DFT results

Crystal  Space group  Case  Theory  H–Be distance to the 3 nearest Be neighbors [angstrom]  Spring constant along the H–Be axis for each of the 3 nearest Be atoms [eV/Å²]  H–O distance to the 3 nearest O neighbors [angstrom]  Spring constant along the H–O axis for each of the 3 nearest O atoms [eV/Å²]  H–O distance (4th to 6th nearest O atoms) [angstrom]  Bond-stretching force constant k between H and its 4th through 6th closest O atoms [eV/Å²]
wurtzite BeO  P6_3mc, #186  point defect H_i, charge state -1  HSE06  1.43  3.8  2.00  5.0  2.03  5.6